Calculated properties

Task: estimate the a search for hops corrected in HSE06 (with a learned potential, which alone relaxed some or all structures) result for Zn2GaPN4 (I-4, no. 82).
Answer: migration barrier for interstitial Cu along the easiest path, by HSE06 0.97 eV